W$_{2}$MoSi$_{6}$ (space group #12), (100) facet, 15.6 Å film; r²SCAN; work function: 4.56 eV
ordered Ga$_{0.75}$Al$_{0.25}$As (space group #8), (010) facet, 7.9 Å film; MACE-MPA-0 (machine-learned potential); surface energy: 0.53 J/m2
Na$_{3}$PS$_{4}$ (space group #217), (001) facet, 17.3 Å film; PBE+D3(BJ); electron affinity: 3.36 eV
ordered WS$_{1.5}$Se$_{0.5}$ (space group #164), neutral selenium vacancy, 36-atom cell, from the pure elements; LDA (remark: doubtful: it includes the strain energy of another functional's geometry); formation energy: 2.92 eV